First-principles data

* BiSbS3, freestanding sheet, uniaxially strained in-plane by -0.75%, normal to a shortest lattice vector: DFT-r2SCAN computed band gap 1.10 eV